{"formula": "low-density amorphous InGaZnO4 (5.53 g/cm³)", "case": "O atom (bonded to 2 In, 1 Ga and 1 Zn at 2.03 to 2.18 Å), defect-free, quenched sample 1", "xc": "r2SCAN with semicore states", "remark": "such values missed their lab check; a learned potential made the glass", "quadrupole coupling C_Q of ¹⁷O [MHz]": -2.31}